At the HSEsol level, substitutional yttrium on the tin site (Y_Sn) in cassiterite (SnO2) (in its lowest form at each charge) (remark: the supercell may bias an open shell's anisotropy; not checked against measurements) shows a biaxial strain coefficient of the formation energy, (001) plane, tensile strain positive, charge state q = 0 of -148 meV/% and a strain derivative of the defect formation energy under uniaxial tension along [100], charge state 0 of -29 meV/%.

According to HSE, vanadium (V, which isn't a vacancy) on Ti's site in anatase TiO2 (I41/amd) (in its lowest form at each charge) (remark: the supercell may bias an open shell's anisotropy; not checked against measurements) has a rate of change of the formation energy with equibiaxial tensile strain in (001), charge -1, Fermi level at the top of the valence band of -97 meV/%, a strain derivative of the defect formation energy for uniaxial stress along [100] (tensile strain positive), charge state -1, EF at the VBM, minimum over defect orientations of -58 meV/% and a max ∂E_form/∂ε for [100] uniaxial stress, tension positive, maximum taken over orientations, charge state q = -1, εF = VBM of -18 meV/%.

At the DD-r2SCAN level, substitutional tantalum on the hafnium site (Ta_Hf) in o-HfO2 (#29) (in its lowest form at each charge) (remark: the supercell may bias an open shell's anisotropy; not checked against measurements) shows a biaxial strain coefficient of the formation energy, (001) plane, tensile strain positive, charge state q = 0 of 39 meV/% and a strain derivative of the defect formation energy under uniaxial tension along [100], charge state 0 of 5 meV/%.

According to HSE, the nitrogen self-interstitial (N_i) in β-Si3N4 (in its lowest form at each charge) (remark: the supercell may bias an open shell's anisotropy; not checked against measurements) has a biaxial strain coefficient of the formation energy, (001) plane, tensile strain positive, charge state q = 0 of -422 meV/%, a dE_f/dε for uniaxial stress ∥ [100] (ε > 0 in tension, q = 0, min. over orientations) of -201 meV/% and a strain derivative of the defect formation energy for uniaxial stress along [100] (tensile strain positive), charge state 0, maximum over defect orientations of -21 meV/%.

According to DD-r2SCAN, the hydrogen-lithium pair (H_i–Li_Ga) in β-Ga2O3 (#12) (in its lowest form at each charge) (remark: the supercell may bias an open shell's anisotropy; not checked against measurements) has a rate of change of the formation energy with equibiaxial tensile strain in (001), charge +1, Fermi level at the top of the valence band of -137 meV/% and a slope of defect formation energy vs. tensile strain, uniaxial stress along [100], charge +1, Fermi level at the valence band edge of -98 meV/%.

According to DD-r2SCAN, substitutional platinum on the hafnium site (Pt_Hf) in ordered Hf0.5Zr0.5O2 (#7) (an ordered alloy, in its lowest form at each charge) (remark: the supercell may bias an open shell's anisotropy; not checked against measurements) has a rate of change of the formation energy with equibiaxial tensile strain in (001), charge +1, Fermi level at the top of the valence band of -41 meV/% and a slope of defect formation energy vs. tensile strain, uniaxial stress along [100], charge +1, Fermi level at the valence band edge of -84 meV/%.

According to DD-r2SCAN, substitutional nitrogen on the oxygen site (N_O) in α-quartz GeO2 (in its lowest form at each charge) (remark: the supercell may bias an open shell's anisotropy; not checked against measurements) has a biaxial strain coefficient of the formation energy, (001) plane, tensile strain positive, charge state q = 0 of -8 meV/%, a dE_f/dε for uniaxial stress ∥ [100] (ε > 0 in tension, q = 0, min. over orientations) of -17 meV/% and a strain derivative of the defect formation energy for uniaxial stress along [100] (tensile strain positive), charge state 0, maximum over defect orientations of 5 meV/%.

At the DD-r2SCAN level, F on O's site next to a vacancy of N in Si2N2O (Cmc21) (in its lowest form at each charge) (remark: the supercell may bias an open shell's anisotropy; not checked against measurements) shows a rate of change of the formation energy with equibiaxial tensile strain in (001), charge -1, Fermi level at the top of the valence band of -4 meV/% and a slope of defect formation energy vs. tensile strain, uniaxial stress along [100], charge -1, Fermi level at the valence band edge of 42 meV/%.